When Sr₂(BH₄)₃Cl (space group Cmcm, orthorhombic) is calculated with r2SCAN, the enthalpy of formation is -0.6 eV per atom.
We ran r2SCAN on TlAsO₃ (space group R3̄, rhombohedral) and found that its V/N is 18 Å³/atom.